Computed values

r2SCAN+rVV10 predicts that Sb0.28Te0.2Se0.52 glass (remark: a learned potential made the glass) has a density of 5.340 g/cm³, a Young's modulus of 19.9 GPa, a mean bond length of 2.678 Å and a formation energy of -0.0897 eV/atom.

r2SCAN+rVV10 predicts that amorphous (SiO₂)₀.₆₁₅(La₂O₃)₀.₁₈₃(TiO₂)₀.₂₀₁ (remark: a learned potential made the glass) has a density of 4.065 g/cm³, a Young's modulus of 79.9 GPa, a mean coordination of the cations of 5.16, a mean bond length of 2.054 Å and a formation energy of -3.30 eV/atom.

r2SCAN+rVV10 gives Ge0.4As0.25Se0.35 glass (remark: a learned potential made the glass) a density of 4.793 g/cm³, a Young's modulus of 32.9 GPa, a mean coordination of 3.07, a mean bond length of 2.462 Å and a formation energy of -0.0410 eV/atom.

r2SCAN+rVV10 predicts that Ge0.43Si0.06Te0.27Se0.24 glass (remark: a learned potential made the glass) has a density of 4.942 g/cm³, a Young's modulus of 27.3 GPa, a mean coordination of 2.99, a mean bond length of 2.569 Å and a formation energy of -0.0390 eV/atom.

r2SCAN+rVV10 gives La0.5Hf0.38Pb0.12O1.63 glass (remark: a learned potential made the glass) a density of 7.702 g/cm³, a Young's modulus of 91.4 GPa, a mean coordination of the cations of 6.31, a mean bond length of 2.334 Å and a formation energy of -3.51 eV/atom.

r2SCAN+rVV10 gives Ge0.24As0.46Se0.3 glass (remark: a learned potential made the glass) a density of 4.623 g/cm³, a Young's modulus of 27.0 GPa, a mean coordination of 2.94, a mean bond length of 2.453 Å and a formation energy of -0.0131 eV/atom.

r2SCAN+rVV10 predicts that In0.2Ge0.3As0.12Te0.38 glass (remark: a learned potential made the glass) has a density of 5.689 g/cm³, a Young's modulus of 34.1 GPa, a mean coordination of 3.36, a mean bond length of 2.736 Å and a formation energy of -0.0634 eV/atom.

r2SCAN+rVV10 predicts that Ge0.16Sb0.09Se0.75 glass (remark: a learned potential made the glass) has a density of 4.421 g/cm³, a Young's modulus of 14.1 GPa, a mean coordination of 2.43, a mean bond length of 2.435 Å and a formation energy of -0.113 eV/atom.

r2SCAN+rVV10 predicts that Zr0.5Ti0.3Te0.2O2 glass (remark: a learned potential made the glass) has a density of 5.002 g/cm³, a Young's modulus of 102 GPa, a mean coordination of the cations of 5.75, a mean bond length of 2.052 Å and a formation energy of -3.04 eV/atom.

r2SCAN+rVV10 predicts that Si0.71B0.24Ti0.05O1.88 glass (remark: a learned potential made the glass) has a density of 2.114 g/cm³, a Young's modulus of 51.8 GPa, a mean coordination of the cations of 3.78, a mean bond length of 1.582 Å and a formation energy of -2.87 eV/atom.

DFT-r2SCAN gives amorphous Fe82B10Co8 (remark: a learned potential made the glass) a density of 7.578 g/cm³, a mean coordination of 12.5, a mean bond length of 2.530 Å and a formation energy of 0.0797 eV/atom.

DFT-r2SCAN gives amorphous Co76P24 (remark: a learned potential made the glass) a density of 7.982 g/cm³, a mean coordination of 11.8, a mean bond length of 2.474 Å and a formation energy of -0.152 eV/atom.

r2SCAN+rVV10 gives amorphous Ge5Te63Se32 (remark: a learned potential made the glass) a density of 5.323 g/cm³, a Young's modulus of 17.6 GPa, a mean coordination of 2.23, a mean bond length of 2.660 Å and a formation energy of 0.0657 eV/atom.

r2SCAN+rVV10 gives SiOxNy glass (O:N = 46:54) (remark: a learned potential made the glass) a density of 2.890 g/cm³, a Young's modulus of 190 GPa, a mean coordination of the cations of 4.01, a mean bond length of 1.700 Å and a formation energy of -1.84 eV/atom.

r2SCAN+rVV10 predicts that Ge0.3Sn0.25Zn0.25W0.2O1.95 glass (remark: a learned potential made the glass) has a density of 5.579 g/cm³, a Young's modulus of 69.7 GPa, a mean coordination of the cations of 4.78, a mean bond length of 1.914 Å and a formation energy of -1.82 eV/atom.

r2SCAN+rVV10 predicts that La0.61Zr0.39O1.695 glass (remark: a learned potential made the glass) has a density of 6.047 g/cm³, a Young's modulus of 103 GPa, a mean coordination of the cations of 6.59, a mean bond length of 2.354 Å and a formation energy of -3.72 eV/atom.

a learned potential gives amorphous Ge29As16Ga15S40 a density of 3.876 g/cm³, a number density of 41.44 atoms/nm³ and a mean coordination of 3.165.

r2SCAN+rVV10 gives Sb0.52Se0.48 glass (remark: a learned potential made the glass) a density of 5.467 g/cm³, a Young's modulus of 22.9 GPa, a mean coordination of 2.63 and a formation energy of -0.114 eV/atom.

r2SCAN+rVV10 predicts that amorphous Zn79Hf21 oxide (remark: a learned potential made the glass) has a density of 6.669 g/cm³, a Young's modulus of 101 GPa, a mean coordination of the cations of 4.59, a mean bond length of 2.018 Å and a formation energy of -2.14 eV/atom.

r2SCAN+rVV10 predicts that Ge0.18Te0.52S0.3 glass (remark: a learned potential made the glass) has a density of 4.590 g/cm³, a Young's modulus of 19.4 GPa, a mean coordination of 2.47, a mean bond length of 2.518 Å and a formation energy of -0.0637 eV/atom.

r2SCAN+rVV10 predicts that amorphous Si oxynitride with 25% N (remark: a learned potential made the glass) has a density of 2.400 g/cm³, a Young's modulus of 94.4 GPa, a mean coordination of the cations of 3.98, a mean bond length of 1.661 Å and a formation energy of -2.37 eV/atom.

r2SCAN+rVV10 gives Ge0.47Sb0.23Se0.3 glass (remark: a learned potential made the glass) a density of 5.271 g/cm³, a Young's modulus of 40.2 GPa, a mean coordination of 3.22, a mean bond length of 2.572 Å and a formation energy of 0.00260 eV/atom.

DFT-r2SCAN gives glassy Fe0.75Co0.15B0.1 (remark: a learned potential made the glass) a density of 7.669 g/cm³, a mean coordination of 12.4, a mean bond length of 2.520 Å and a formation energy of 0.0684 eV/atom.

r2SCAN+rVV10 gives amorphous Hf50Lu39Si11 oxynitride with 50% N (remark: a learned potential made the glass) a density of 9.176 g/cm³, a Young's modulus of 139 GPa, a mean coordination of the cations of 5.59, a mean bond length of 2.157 Å and a formation energy of -2.63 eV/atom.